Computed values

Formula	Space group	Theory	Lowest formation energy of an A_B + B_A antisite defect pair [eV]
Co3MnSi4	R3, rhombohedral	r²SCAN	0.09